Computed values

Ag, thin (0001)-oriented layer, approximately 12 Å thick
functional: PBE
workfunction: 4.51 eV

intermetallic PdAu in R-3m, (10-10) surface, 4.1-Å-thick slab
functional: revPBE
workfunction: 5.16 eV

TiGeSi in F222, (110) surface, 6.3-Å-thick slab
functional: PBEsol
workfunction: 4.67 eV

PdNi2 in P-3m1, (10-10) surface, 11.4 Å film
functional: PBE
workfunction: 4.86 eV

ZrNbCN in P3m1, (11-20) surface, 4.7 Å film
functional: PBE
workfunction: 3.01 eV

Pd2GeSi in Pmn2_1, (100) surface, 5.2-Å-thick slab
functional: PBE
workfunction: 4.53 eV

intermetallic Nb2Mo3 in C2/m, (001) surface, 13.7-Å-thick slab
functional: PBEsol
workfunction: 3.83 eV

intermetallic PdAuSn8 in C222, (010) surface, 17.6-Å-thick slab
functional: PBEsol
workfunction: 4.07 eV